{"compound": "Ti₂Te₃", "space_group": "C2/m", "method": "r²SCAN+rVV10", "ΔEf [eV/atom]": -0.85}
{"compound": "Mg₂MnRuN₄", "space_group": "C222₁", "method": "r2SCAN meta-GGA", "ΔEf [eV/atom]": -0.56}
{"compound": "La₂BiNiO₆", "space_group": "P1̄", "method": "r²SCAN+U+rVV10", "ΔEf [eV/atom]": -2.47}
{"compound": "baddeleyite titanium(IV) oxide", "method": "r2SCAN meta-GGA", "ΔEf [eV/atom]": -3.29, "expt.": "TiO2 (TiO2 type): formation enthalpy = -945 kJ/mol"}
{"compound": "Co9Si4B2", "space_group": "I-42m", "method": "r2SCAN meta-GGA", "ΔEf [eV/atom]": -0.34}
{"compound": "Rb₂CoO₃", "space_group": "Cmce", "method": "r2SCAN meta-GGA", "ΔEf [eV/atom]": -1.47}
{"compound": "Ta3N4", "space_group": "I4/mmm", "method": "r2SCAN meta-GGA", "ΔEf [eV/atom]": -1.23}
{"compound": "Ca₄ZrO₆", "space_group": "R3̄c", "system": "non-spin-polarized", "method": "r2SCAN meta-GGA", "ΔEf [eV/atom]": -3.25}
{"compound": "Mg₂Sc₂O₅", "space_group": "C2/m", "method": "r2SCAN meta-GGA", "ΔEf [eV/atom]": -3.40}
{"compound": "NiPdO₃", "space_group": "R3̄", "method": "r²SCAN+U", "ΔEf [eV/atom]": -0.86}
{"compound": "Ba₂CuNbO₆", "space_group": "Fm3̄m", "method": "HSE06 hybrid DFT", "ΔEf [eV/atom]": -2.31}
{"compound": "Ca₄Fe₅VO₁₄", "space_group": "Pma2", "method": "r2SCAN meta-GGA", "ΔEf [eV/atom]": -2.35}
{"compound": "Mg₂HgO₃", "space_group": "P1̄", "method": "r²SCAN+rVV10", "ΔEf [eV/atom]": -2.11}
{"compound": "CaNF", "space_group": "C2/m", "method": "r2SCAN meta-GGA", "ΔEf [eV/atom]": -2.44}
{"compound": "Ti7Mn8Al", "space_group": "Pm-3m", "method": "r2SCAN meta-GGA", "ΔEf [eV/atom]": -0.16}
{"compound": "YFeZnGe2", "space_group": "P3m1", "method": "r2SCAN meta-GGA", "ΔEf [eV/atom]": -0.33}
{"compound": "MgMnScO₄", "space_group": "C2/c", "method": "r²SCAN+U", "ΔEf [eV/atom]": -2.98}
{"compound": "ScTi7Fe8", "space_group": "Pm-3m", "method": "r2SCAN meta-GGA", "ΔEf [eV/atom]": -0.18}
{"compound": "CuIr₂O₅", "space_group": "P2/m", "system": "non-spin-polarized", "method": "r2SCAN meta-GGA", "ΔEf [eV/atom]": -0.85}
{"compound": "Y₃HfO(OH)₁₁", "space_group": "P1", "method": "r²SCAN+rVV10", "ΔEf [eV/atom]": -2.18}
{"compound": "Co₄Ni₈Zn₃Ga", "space_group": "P4/mmm", "method": "r2SCAN meta-GGA", "ΔEf [eV/atom]": -0.08}
{"compound": "BaZnSb2Te5", "space_group": "Cmcm", "method": "HSEsol", "ΔEf [eV/atom]": -0.55}
{"compound": "La₂Pd₃Pb₅", "space_group": "Cmc2₁", "method": "r2SCAN meta-GGA", "ΔEf [eV/atom]": -0.61}
{"compound": "Sr₅O₄", "space_group": "Pmmn", "method": "r2SCAN meta-GGA", "ΔEf [eV/atom]": -2.61}
{"compound": "Th₁₁Os₁₄Ta₄B₂O₂₀", "space_group": "P4/mmm", "method": "r2SCAN meta-GGA", "ΔEf [eV/atom]": -2.54}
{"compound": "MgTaO₃", "space_group": "Pbca", "method": "r2SCAN meta-GGA", "ΔEf [eV/atom]": -2.95}
{"compound": "Sb₄As₂Te₃", "space_group": "P1̄", "method": "r²SCAN+rVV10", "ΔEf [eV/atom]": -0.07}
{"compound": "Bi₃NbO₅", "space_group": "P1̄", "method": "r²SCAN+rVV10", "ΔEf [eV/atom]": -1.77}
{"compound": "Li₂Pd₂H", "space_group": "Cmce", "method": "GGA-PBEsol", "ΔEf [eV/atom]": -0.39}
{"compound": "K4Cr4Te7Se", "space_group": "P3m1", "method": "r²SCAN+rVV10", "ΔEf [eV/atom]": -0.84}
{"compound": "TiW2O6", "space_group": "Pnnm", "method": "r²SCAN+U", "ΔEf [eV/atom]": -2.41}
{"compound": "NiGe₃", "space_group": "P3̄m1", "method": "r2SCAN meta-GGA", "ΔEf [eV/atom]": -0.07}